Simulation summary

Within r²SCAN, YSc3 (Imm2) is found to have an average QTAIM charge of Y of 0.41 e.
Within r2SCAN+rVV10, Bi4 Pd3 Sr2 (I4/mmm, No. 139) is found to have a reflectance at 450 nm of 33 %, a reflectance at 550 nm of 47 %, a reflectance at 633 nm of 60 % and a reflectance at 650 nm of 61 %.
Within HSE, Ca1 Cr1 F6 (R-3, No. 148) is found to have a computed smallest valence-to-conduction band separation at the same k-point of 3.35 eV.
Co2MnO6 (P-1) was studied in r2SCAN+U+rVV10, where its average QTAIM charge of Co equals 1.68 e, its average QTAIM charge of Mn equals 2.00 e and its average QTAIM charge of O equals -0.89 e.
B6 Cl1 K3 O10 (R3m, No. 160) was studied in r²SCAN, where its in-plane (ab) electron effective mass equals 0.57 m_e and its effective electron mass in the c direction equals 0.52 m_e.
Within r2SCAN+rVV10, Ga1 In1 La2 Se5 (Cmc2_1, No. 36) is found to have an effective mass of electrons of 0.36 m_e.
Within r²SCAN, H9 Na1 Rb1 Re1 (Pnma, No. 62) is found to have an energy separation between the two highest valence bands of 0.00 eV.
2H-AgCoO2 was studied in r2SCAN+U, where its shear modulus equals 59.9 GPa, its E-modulus equals 162 GPa, its lateral contraction ratio ν equals 0.36, its density equals 7.57 g/cm^3, its incompressibility K equals 185 GPa and its A_U equals 6.1.
Within r2SCAN+rVV10, Sc(NH3)(NH2)F2 (P21/c) is found to have a computed smallest valence-to-conduction band separation at the same k-point of 5.48 eV.
Pd5Bi3 (Cmcm) was studied in r²SCAN, where its volume-specific absorption cross-section σ_abs/V of a small sphere in H₂O (400–700 nm) equals 16 μm²/μm³ and its volume-specific absorption cross-section σ_abs/V of a small sphere in H₂O (700–1350 nm) equals 4.1 μm²/μm³.
Mg2Pt3In (P-3m1) was studied in r²SCAN, where its mean atomic volume equals 16.3 Å³ per atom.
Within r2SCAN+rVV10 shifted to the HSE06 gap, Bi2 Rb3 Te6 U1 (C2/m, No. 12) is found to have a long-wavelength refractive index of 2.81, an ε_∞ of 7.91, a RI at 589 nm of 3.03, an optical anisotropy Δn in the long-wavelength limit of 0.331, an optical birefringence at 589 nm of 0.297 and a direct absorption onset at α = 1 μm⁻¹ of 1.73 eV.
Within r²SCAN, In4 Ir1 La2 Ru1 (Amm2, No. 38) is found to have a density of 9.18 g/cm^3.
I1 O1 Sm1 (P4/nmm, No. 129) was studied in r2SCAN+rVV10 shifted to the HSE06 gap (remark: 4f levels left out), where its direct absorption onset at α = 1 μm⁻¹ equals 5.23 eV, its computed onset energy in excess of the band gap E_g equals 0.62 eV, its direct absorption onset at α = 10 μm⁻¹ equals 5.30 eV, its linear absorption coefficient (direct transitions, 589 nm) equals 0.00 per μm and its limiting efficiency of a 0.5-micrometre-thick solar cell based on the direct absorption spectrum equals 0.0 %.
Mn3 O8 Sr2 (C2/m, No. 12) was studied in r2SCAN+U, where its compression modulus equals 134 GPa.
Within r²SCAN, Cu1 La3 Ni3 (Cmcm, No. 63) is found to have a product of resistivity and electron mean free path along the least favourable axis of 24.6 ×10⁻¹⁶ Ω m².